DFT results

1. Ag<sub>3</sub>P (Pmmn, #59): rSCAN calculated E<sub>g</sub> 0.00 eV